DFT results

formula; space group; case; theory; remark; result; lab value
Sn₂Ni₃Cu₃; No. 69; -; PBEsol; -; lowest Γ-point phonon frequency excluding acoustic modes (imaginary reported as negative) 61.43 cm⁻¹; -
NiV; No. 123; -; PBEsol; -; lowest Γ-point phonon frequency excluding acoustic modes (imaginary reported as negative) 205.6 cm⁻¹; -
L12 Cu₃Al; -; -; SevenNet-0 (machine-learned potential); -; lowest Γ-point phonon frequency excluding acoustic modes (imaginary reported as negative) 129.2 cm⁻¹; -
MoO3; P63; +2.4% biaxial strain in the (10-10) plane, other dimensions held; r²SCAN; -; "lowest Γ-point phonon frequency excluding acoustic modes (imaginary reported as negative) 138.3 cm⁻¹; mean electronic dielectric constant ε∞ 5.287; isotropically averaged refractive index n(λ → ∞) 2.299"; unstrained MoO3 (Pnma): electronic permittivity 5.31, refractive index 2.3
Al₄Rh₃Ru; No. 123; lattice parameters set to RuCo₃Al₄ values; r²SCAN; -; lowest Γ-point phonon frequency excluding acoustic modes (imaginary reported as negative) 118.9 cm⁻¹; -
PtTiS₂Se₂; No. 164; at p = 6 GPa; rVV10; -; lowest Γ-point phonon frequency excluding acoustic modes (imaginary reported as negative) 52.49 cm⁻¹; -
PdO₂; No. 186; -; r²SCAN+D3(BJ); -; "lowest Γ-point phonon frequency excluding acoustic modes (imaginary reported as negative) 42.88 cm⁻¹; average lattice thermal conductivity at 300 K 203.5 W/m·K; κ_lat ⊥ c at 300 K 303.2 W/m·K; orientation-averaged phonon thermal conductivity at 300 K for isotopically pure material 250.9 W/m·K"; -
RbCs₃Te₂; No. 115; -0.75% (001) biaxial strain; r²SCAN; -; "lowest Γ-point phonon frequency excluding acoustic modes (imaginary reported as negative) 36.88 cm⁻¹; mean electronic dielectric constant ε∞ 3.283; isotropically averaged refractive index n(λ → ∞) 1.812; birefringence Δn (ne − no) 0.004"; -
MoBa₃O₆; No. 12; -; MACE-MPA-0 (machine-learned potential); -; lowest Γ-point phonon frequency excluding acoustic modes (imaginary reported as negative) 61.85 cm⁻¹; -
Al6P5As; P3m1; -; r²SCAN; -; "lowest Γ-point phonon frequency excluding acoustic modes (imaginary reported as negative) 60.20 cm⁻¹; average lattice thermal conductivity at 300 K 59.14 W/m·K; κ_lat ⊥ c at 300 K 72.40 W/m·K; orientation-averaged phonon thermal conductivity at 300 K for isotopically pure material 59.14 W/m·K"; -
AlS; No. 194; at p = 6 GPa; rVV10; -; lowest Γ-point phonon frequency excluding acoustic modes (imaginary reported as negative) 55.59 cm⁻¹; -
BaCuSn3; I4mm; +1% biaxial strain in the (100) plane, other dimensions held; PBEsol; -; lowest Γ-point phonon frequency excluding acoustic modes (imaginary reported as negative) 64.19 cm⁻¹; -
InGaAl3Sb5; R3m; -; PET-MAD-S 1.6 (machine-learned potential); -; "lowest Γ-point phonon frequency excluding acoustic modes (imaginary reported as negative) 30.83 cm⁻¹; average lattice thermal conductivity at 300 K 17.30 W/m·K; κ_lat ⊥ c at 300 K 20.29 W/m·K; c-axis phonon thermal conductivity κph at T = 300 K 11.31 W/m·K; orientation-averaged phonon thermal conductivity at 300 K for isotopically pure material 17.55 W/m·K"; -
CdLiCsO₂; No. 12; -; r²SCAN; -; lowest Γ-point phonon frequency excluding acoustic modes (imaginary reported as negative) 28.67 cm⁻¹; -
Mn₂Fr₂BrCl₅; No. 38; -; r²SCAN; not the ground state; lowest Γ-point phonon frequency excluding acoustic modes (imaginary reported as negative) 25.95 cm⁻¹; -
ZnO; No. 160; -; PBEsol; -; "lowest Γ-point phonon frequency excluding acoustic modes (imaginary reported as negative) 81.26 cm⁻¹; average lattice thermal conductivity at 300 K 40.44 W/m·K; κ_lat ⊥ c at 300 K 40.17 W/m·K; c-axis phonon thermal conductivity κph at T = 300 K 40.96 W/m·K; orientation-averaged phonon thermal conductivity at 300 K for isotopically pure material 44.82 W/m·K"; "ZnO (P63mc): thermal conductivity 54 W/(m K) (single crystal, along c, 300 K); ZnO (hexagonal, P63mc): thermal conductivity 54 W/(m K) (300 K, mean over crystal axes); ZnO (wurtzite, P63mc): thermal conductivity 60 W/(m K) (in the basal plane)"
Au₂ScLuO₆; No. 10; lattice parameters set to ScGaAu₂O₆ values; r²SCAN; -; lowest Γ-point phonon frequency excluding acoustic modes (imaginary reported as negative) -61.97 cm⁻¹; -
Ga₃Fe₄; No. 139; -; PET-OMat-S (machine-learned potential); -; lowest Γ-point phonon frequency excluding acoustic modes (imaginary reported as negative) 99.71 cm⁻¹; -
PbHgCa₂; No. 225; lattice parameters set to Ca₂HgGe values; r²SCAN; -; lowest Γ-point phonon frequency excluding acoustic modes (imaginary reported as negative) 65.82 cm⁻¹; -
CrB-type NiB; -; -; BEEF-vdW; -; lowest Γ-point phonon frequency excluding acoustic modes (imaginary reported as negative) 203.1 cm⁻¹; -
HgCd₄Se₅; No. 160; at p = 8 GPa; Stillinger-Weber (force field); -; lowest Γ-point phonon frequency excluding acoustic modes (imaginary reported as negative) 35.79 cm⁻¹; -
MgZn5O6; P-3m1; -; rigid-ion Morse (force field); -; lowest Γ-point phonon frequency excluding acoustic modes (imaginary reported as negative) 81.71 cm⁻¹; -
Ge6S5Se; C2/m; -; r²SCAN; -; lowest Γ-point phonon frequency excluding acoustic modes (imaginary reported as negative) -135.6 cm⁻¹; -
Al₃Rh₂Ir; No. 65; -; PET-OMat-S (machine-learned potential); -; lowest Γ-point phonon frequency excluding acoustic modes (imaginary reported as negative) 113.6 cm⁻¹; -
AuCd-type IrMo; -; -; r²SCAN; -; lowest Γ-point phonon frequency excluding acoustic modes (imaginary reported as negative) 94.46 cm⁻¹; -
InAg₆; No. 12; -; r²SCAN; -; lowest Γ-point phonon frequency excluding acoustic modes (imaginary reported as negative) 66.94 cm⁻¹; -
La₂CaGeN; No. 123; lattice parameters set to CaLa₂SnN values; r²SCAN; -; lowest Γ-point phonon frequency excluding acoustic modes (imaginary reported as negative) 60.85 cm⁻¹; -
AgY₂Ge; No. 38; -; AM05; -; lowest Γ-point phonon frequency excluding acoustic modes (imaginary reported as negative) 84.06 cm⁻¹; -
GaCl; No. 12; -; rVV10; -; lowest Γ-point phonon frequency excluding acoustic modes (imaginary reported as negative) 50.45 cm⁻¹; -
Mo₂SeTe₃; No. 6; under uniaxial strain of -1.5% in the [100] direction; rVV10; -; lowest Γ-point phonon frequency excluding acoustic modes (imaginary reported as negative) 94.17 cm⁻¹; -
ZnSrSO₅; No. 15; -; r²SCAN+D3(BJ)-ATM; -; "lowest Γ-point phonon frequency excluding acoustic modes (imaginary reported as negative) -241.9 cm⁻¹; mean electronic dielectric constant ε∞ 3.938; isotropically averaged refractive index n(λ → ∞) 1.984"; -
PdScAs; No. 216; -; vdW-DF-cx; -; lowest Γ-point phonon frequency excluding acoustic modes (imaginary reported as negative) 189.9 cm⁻¹; -